Simulation summary

We ran r²SCAN+rVV10 on the Mössbauer signal from 119Sn nuclei in SnBi3Sb4 in Amm2, #38 and found that its Sn isomer shift relative to CaSnO3 or SnO2 is 2.53 mm/s, its Sn quadrupole splitting is -0.36 mm/s, its principal EFG component Vzz at the Sn site is 4.33 ×10²¹ V/m² and its tin electric field gradient (EFG) asymmetry parameter is 0.26.

We ran r²SCAN+rVV10 on the Mössbauer signal from 119Sn nuclei in AgCuSnTe3 in P21/m, #11 and found that its Sn isomer shift relative to CaSnO3 or SnO2 is 2.92 mm/s, its Sn quadrupole splitting is 0.21 mm/s, its principal EFG component Vzz at the Sn site is -2.18 ×10²¹ V/m² and its tin electric field gradient (EFG) asymmetry parameter is 0.94.

We ran r²SCAN on the Mössbauer signal from 119Sn nuclei in ordered SrAu2Sn0.5Si1.5 in P-4m2, #115 and found that its Sn isomer shift relative to CaSnO3 or SnO2 is 2.08 mm/s, its Sn quadrupole splitting is 1.15 mm/s, its principal EFG component Vzz at the Sn site is -13.9 ×10²¹ V/m² and its tin electric field gradient (EFG) asymmetry parameter is 0.00.

When the Mössbauer signal from 119Sn nuclei in Nb2MoSn in P42/mmc, #131 is calculated with r²SCAN, the Sn isomer shift relative to CaSnO3 or SnO2 is 1.37 mm/s, the Sn quadrupole splitting is 0.27 mm/s, the principal EFG component Vzz at the Sn site is -3.09 ×10²¹ V/m² and the tin electric field gradient (EFG) asymmetry parameter is 0.51.